{"formula": "Mg3CdTe4", "sg": "P-43m", "xc": "r²SCAN", "rms displacement of Mg along one axis at 0 K [pm]": 6.3, "rms displacement of Mg along one axis at 300 K [pm]": 13.8, "rms displacement of Cd along one axis at 0 K [pm]": 4.8, "rms displacement of Cd along one axis at 300 K [pm]": 14.6, "rms displacement of Te along one axis at 0 K [pm]": 4.4, "rms displacement of Te along one axis at 300 K [pm]": 12.6}
{"formula": "Ge1 S2", "sg": "#122", "xc": "r²SCAN", "rms displacement of S along one axis at 0 K [pm]": 5.7, "rms displacement of S along one axis at 300 K [pm]": 12.3, "rms displacement of Ge along one axis at 0 K [pm]": 4.3, "rms displacement of Ge along one axis at 300 K [pm]": 10.5}
{"formula": "tetragonal NbO(PO4)", "xc": "r²SCAN", "rms displacement of O along one axis at 0 K [pm]": 5.9, "rms displacement of O along one axis at 300 K [pm]": 9.6, "rms displacement of P along one axis at 0 K [pm]": 3.9, "rms displacement of P along one axis at 300 K [pm]": 7.0, "rms displacement of Nb along one axis at 0 K [pm]": 3.2, "rms displacement of Nb along one axis at 300 K [pm]": 6.4}
{"formula": "Al7 N8 Y1", "sg": "#8", "xc": "r²SCAN", "rms displacement of N along one axis at 0 K [pm]": 4.9, "rms displacement of N along one axis at 300 K [pm]": 6.3, "rms displacement of Al along one axis at 0 K [pm]": 4.3, "rms displacement of Al along one axis at 300 K [pm]": 5.9, "rms displacement of Y along one axis at 0 K [pm]": 3.4, "rms displacement of Y along one axis at 300 K [pm]": 6.3}
{"formula": "Cd3 S4 Zn1", "sg": "#215", "xc": "r²SCAN", "rms displacement of S along one axis at 0 K [pm]": 5.2, "rms displacement of S along one axis at 300 K [pm]": 10.6, "rms displacement of Zn along one axis at 0 K [pm]": 4.9, "rms displacement of Zn along one axis at 300 K [pm]": 11.6, "rms displacement of Cd along one axis at 0 K [pm]": 4.6, "rms displacement of Cd along one axis at 300 K [pm]": 12.3}
{"formula": "Cu2BeSiS4", "sg": "I-42m", "xc": "r²SCAN", "rms displacement of Cu along one axis at 0 K [pm]": 5.0, "rms displacement of Cu along one axis at 300 K [pm]": 10.9}
{"formula": "Al3 Ga1 N4", "sg": "#8", "xc": "r²SCAN", "rms displacement of N along one axis at 0 K [pm]": 4.8, "rms displacement of N along one axis at 300 K [pm]": 5.9, "rms displacement of Al along one axis at 0 K [pm]": 4.2, "rms displacement of Al along one axis at 300 K [pm]": 5.6, "rms displacement of Ga along one axis at 0 K [pm]": 3.4, "rms displacement of Ga along one axis at 300 K [pm]": 5.5}
{"formula": "P2 S6 Zr1", "sg": "#84", "xc": "r²SCAN", "rms displacement of P along one axis at 0 K [pm]": 4.8, "rms displacement of P along one axis at 300 K [pm]": 11.2, "rms displacement of S along one axis at 0 K [pm]": 5.8, "rms displacement of S along one axis at 300 K [pm]": 13.3, "rms displacement of Zr along one axis at 0 K [pm]": 4.2, "rms displacement of Zr along one axis at 300 K [pm]": 11.2}
{"formula": "Ga1 O3 Sc1", "sg": "#15", "xc": "r²SCAN", "rms displacement of O along one axis at 0 K [pm]": 5.4, "rms displacement of O along one axis at 300 K [pm]": 7.6, "rms displacement of Sc along one axis at 0 K [pm]": 4.1, "rms displacement of Sc along one axis at 300 K [pm]": 6.7, "rms displacement of Ga along one axis at 0 K [pm]": 3.6, "rms displacement of Ga along one axis at 300 K [pm]": 6.5}
{"formula": "Cs3 H5 Mg1", "sg": "#140", "xc": "r²SCAN", "rms displacement of H along one axis at 0 K [pm]": 18.3, "rms displacement of H along one axis at 300 K [pm]": 24.4, "rms displacement of Mg along one axis at 0 K [pm]": 7.1, "rms displacement of Mg along one axis at 300 K [pm]": 15.3, "rms displacement of Cs along one axis at 0 K [pm]": 5.4, "rms displacement of Cs along one axis at 300 K [pm]": 17.9}
{"formula": "Ag1 Al1 S4 Zn2", "sg": "#121", "xc": "r²SCAN", "rms displacement of Ag along one axis at 0 K [pm]": 5.1, "rms displacement of Ag along one axis at 300 K [pm]": 14.5}
{"formula": "Al2 Ge1 Mg1 N4", "sg": "#121", "xc": "r²SCAN", "rms displacement of N along one axis at 0 K [pm]": 4.8, "rms displacement of N along one axis at 300 K [pm]": 6.1, "rms displacement of Mg along one axis at 0 K [pm]": 4.7, "rms displacement of Mg along one axis at 300 K [pm]": 6.5, "rms displacement of Al along one axis at 0 K [pm]": 4.2, "rms displacement of Al along one axis at 300 K [pm]": 5.7}